LiTaO2 (R3m, no. 160)
functional: DFT-r2SCAN
dω/dP of the highest-frequency Γ-point mode: 3.04 cm⁻¹ per GPa
mode Grüneisen parameter γ_i for the highest zone-centre optical mode: 0.77
Raman pressure coefficient ∂ω/∂p (highest-frequency Raman line): 3.04 cm⁻¹ per GPa
minimum Grüneisen parameter of zone-center modes above 50 cm⁻¹: 0.67
bulk modulus from hydrostatic compression: 162 GPa
ω_max(Γ) without LO-TO splitting: 640 1/cm

PbThTe (P4/nmm, no. 129)
functional: DFT-PBEsol
room-temperature resistivity: 12.0 uOhm cm

La2ScSi2 (P4/mbm, no. 127)
functional: r2SCAN+rVV10
net magnetic moment μ: 0.08 Bohr magnetons per atom

SnF3 (I4/mmm, no. 139)
functional: DFT-r2SCAN
computed E_P at the smallest direct gap: 2.69 eV

Cs2AuF (Pmmm)
functional: r2SCAN+rVV10
maximum Brillouin figure of merit n⁷p²/(ρv): 527.9 10⁻⁹ m² s/kg
pressure coefficient of the mean refractive index: 46.90 10⁻³ per GPa
maximum stress-optic coefficient: 47.47 per TPa
highest AO figure of merit for longitudinal acoustic waves: 147.1 10⁻¹⁵ s³/kg

BaInGa (C2/m, no. 12)
functional: DFT-r2SCAN
density: 6.10 g/cm^3
decomposition energy (negative if stable): 34 meV atom⁻¹
atomization energy per atom: 3.01 eV atom⁻¹
density of states at the Fermi level: 0.16 per eV per atom

SrPt2P (P6222, no. 180)
functional: DFT-r2SCAN
computed electronic band gap: 0.00 eV

chalcopyrite BeSiAs2 (I-42d), temperature: 300
functional: DFT-r2SCAN
max. principal κ_L (300 K, BTE, r2SCAN): 125.09 W/mK
direction-averaged phonon thermal conductivity of the isotopically pure crystal at 300 K from the Boltzmann transport equation with r2SCAN: 125.24 W/mK
Γ_4ph/Γ_total of heat-carrying phonons at 300 K (r2SCAN, BTE): 14 %
mean free path above which phonons carry half of the heat at 300 K (Boltzmann transport, r²SCAN): 379.5 nm
r2SCAN phonon thermal conductivity in the a direction at 300 K from Boltzmann transport theory: 123.52 W/mK
lattice thermal cond. κ_latt ∥ b (T = 300 K, r2SCAN, Boltzmann eq.): 123.52 W/mK

BaScSiP3 (Cmcm, no. 63)
functional: r2SCAN+rVV10
V/N: 22.8 Å3/atom

SrRuP (P4/nmm, no. 129)
functional: r2SCAN+rVV10
density: 5.06 g/cm^3
decomposition energy (negative if stable): 25 meV atom⁻¹
atomization energy per atom: 5.00 eV atom⁻¹
density of states at the Fermi level: 0.57 per eV per atom

Tl2PbSiTe4 (I-42m, no. 121)
functional: DFT-r2SCAN
ε_∞: 11.82

Ni2MnGa (I4/mmm, no. 139)
functional: DFT-r2SCAN
net magnetic moment μ: 1.18 Bohr magnetons per atom
measured: Ni2MnGa (martensite): saturation moment per atom = 1 μB (approximate, read from composition map)

K3Sm(BO3)2 (Pnma, no. 62)
functional: DFT-r2SCAN
E_f: -2.68 eV atom⁻¹

CsTaB2O6 (P-62m, no. 189)
functional: DFT-HSE06
computed direct gap E_g^dir: 5.02 eV
computed band gap with SOC: 4.36 eV

Hg3RhSe2F5 (Cm, no. 8)
functional: the Bethe-Salpeter equation (on r2SCAN's bands)
lowest singlet exciton binding energy from the Bethe–Salpeter equation: 0.967 eV
singlet–triplet energy gap ΔE_ST: 541.9 meV

sodium tetratungstate (Na2W4O13) (C2, no. 5)
functional: DFT-r2SCAN
density: 6.28 g/cm^3
decomposition energy (negative if stable): -2 meV atom⁻¹
atomization energy per atom: 6.06 eV atom⁻¹